4H-SiC [P6_3mc, #186], defect pair of vanadium incorporated on the silicon sublattice and magnesium incorporated on the silicon sublattice, 4H polytype, charge -2, spin 1/2, on the quasi-cubic site of Si and the quasi-cubic site of Si, about C1 symmetry, nucleus: C with 2 Si at 1.81 to 1.82 Å, 1 V at 1.85 Å and 1 Mg at 2.11 Å, 1.85 Å from the atom with the most spin; HSE06 hybrid DFT; carbon-13 contact hyperfine coupling: -27.0 MHz; axial component b of the carbon-13 hyperfine tensor (A∥ = a + 2b): -4.55 MHz; atomic spin population (Voronoi partitioning): -0.056 electrons; integrated s spin density inside the atomic PAW sphere: -0.005 electrons; integrated p spin density inside the atomic PAW sphere: -0.041 electrons
diamond (C), tin–beryllium defect pair (Sn_C–Be_C), charge +1, spin 1/2, about Cs symmetry, nucleus: C with 4 C at 1.50 to 1.55 Å, 1.5 Å from the atom with the most spin, mean of 2 alike; PBEsol on HSE06 geometries; carbon-13 contact hyperfine coupling: -4.52 MHz; axial component b of the carbon-13 hyperfine tensor (A∥ = a + 2b): 1.22 MHz; atomic spin population (Voronoi partitioning): 0.006 electrons